Computed values

LaPt on amorphous Al2O3
functional: r2SCAN
remark: a learned potential made the glass
separated-electrode WF: 2.54 eV
rigid work of separation: 2.27 J/m²

Al3Sb–Al2O3 interface
functional: r2SCAN
remark: a learned potential made the glass
separated-electrode WF: 4.29 eV
rigid work of separation: 1.54 J/m²

Os3Sn on amorphous ZrO2
functional: r2SCAN
remark: a learned potential made the glass
separated-electrode WF: 4.55 eV
rigid work of separation: 0.520 J/m²

Fe3Os–HfO2 interface
functional: r2SCAN
remark: a learned potential made the glass
separated-electrode WF: 4.23 eV
rigid work of separation: 2.31 J/m²

Co3Ni–Al2O3 interface
functional: r2SCAN
remark: a learned potential made the glass
separated-electrode WF: 4.41 eV
rigid work of separation: 1.69 J/m²

TiTl–ZrO2 interface
functional: r2SCAN
remark: a learned potential made the glass
separated-electrode WF: 3.53 eV
rigid work of separation: 1.64 J/m²

Ni3Si–HfO2 interface
functional: r2SCAN
remark: a learned potential made the glass
separated-electrode WF: 4.43 eV
rigid work of separation: 1.71 J/m²

Nb3Al on amorphous Al2O3
functional: r2SCAN
remark: a learned potential made the glass
separated-electrode WF: 3.89 eV
rigid work of separation: 1.98 J/m²

Pd3Pt–Al2O3 interface
functional: r2SCAN
remark: a learned potential made the glass
separated-electrode WF: 4.91 eV
rigid work of separation: 1.04 J/m²

Al3Sr–ZrO2 interface
functional: r2SCAN
remark: a learned potential made the glass
separated-electrode WF: 2.89 eV
rigid work of separation: 2.02 J/m²

Ba3Hf–HfO2 interface
functional: r2SCAN
remark: a learned potential made the glass
separated-electrode WF: 2.42 eV

Mo3Ir–HfSiO4 interface
functional: r2SCAN
remark: a learned potential made the glass
separated-electrode WF: 4.07 eV
rigid work of separation: 1.61 J/m²

Sc3Ti–HfO2 interface
functional: r2SCAN
remark: a learned potential made the glass
separated-electrode WF: 3.13 eV
rigid work of separation: 4.24 J/m²

Mo3Hf–ZrO2 interface
functional: r2SCAN
remark: a learned potential made the glass
separated-electrode WF: 3.85 eV
rigid work of separation: 3.45 J/m²

Pt3Cd on amorphous Al2O3
functional: r2SCAN
remark: a learned potential made the glass
separated-electrode WF: 4.45 eV
rigid work of separation: 1.25 J/m²

Sc3Ca–Al2O3 interface
functional: r2SCAN
remark: a learned potential made the glass
separated-electrode WF: 2.90 eV
rigid work of separation: 3.71 J/m²

GaLa–ZrO2 interface
functional: r2SCAN
remark: a learned potential made the glass
separated-electrode WF: 2.74 eV
rigid work of separation: 3.34 J/m²

Mn3Co on amorphous ZrO2
functional: r2SCAN
remark: a learned potential made the glass
separated-electrode WF: 4.41 eV
rigid work of separation: 2.85 J/m²

Nb3V–Al2O3 interface
functional: r2SCAN
remark: a learned potential made the glass
separated-electrode WF: 3.87 eV
rigid work of separation: 2.97 J/m²

Mg3Ti on amorphous ZrO2
functional: r2SCAN
remark: a learned potential made the glass
separated-electrode WF: 3.51 eV

CaPt–ZrO2 interface
functional: r2SCAN
remark: a learned potential made the glass
separated-electrode WF: 2.66 eV
rigid work of separation: 2.25 J/m²

Pb3Mo–Al2O3 interface
functional: r2SCAN
remark: a learned potential made the glass
separated-electrode WF: 3.89 eV
rigid work of separation: 0.263 J/m²

Ti3Tc–HfSiO4 interface
functional: r2SCAN
remark: a learned potential made the glass
separated-electrode WF: 3.46 eV
rigid work of separation: 2.86 J/m²

RhZr on amorphous Al2O3
functional: r2SCAN
remark: a learned potential made the glass
separated-electrode WF: 3.35 eV
rigid work of separation: 2.98 J/m²

CoRh–Al2O3 interface
functional: r2SCAN
remark: a learned potential made the glass
separated-electrode WF: 4.72 eV
rigid work of separation: 1.63 J/m²

Pd3Ba–ZrO2 interface
functional: r2SCAN
remark: a learned potential made the glass
separated-electrode WF: 2.36 eV
rigid work of separation: 1.62 J/m²

MgTi–HfO2 interface
functional: r2SCAN
remark: a learned potential made the glass
separated-electrode WF: 3.46 eV
rigid work of separation: 2.58 J/m²

Bi3Cu–HfO2 interface
functional: r2SCAN
remark: a learned potential made the glass
separated-electrode WF: 4.08 eV
rigid work of separation: 0.210 J/m²

MoSi–HfO2 interface
functional: r2SCAN
remark: a learned potential made the glass
separated-electrode WF: 4.42 eV
rigid work of separation: 1.60 J/m²

AlGa–Al2O3 interface
functional: r2SCAN
remark: a learned potential made the glass
separated-electrode WF: 4.14 eV
rigid work of separation: 1.40 J/m²

AgMo–ZrO2 interface
functional: r2SCAN
remark: a learned potential made the glass
separated-electrode WF: 4.04 eV
rigid work of separation: 0.931 J/m²

BaGa–HfO2 interface
functional: r2SCAN
remark: a learned potential made the glass
separated-electrode WF: 2.31 eV
rigid work of separation: 2.20 J/m²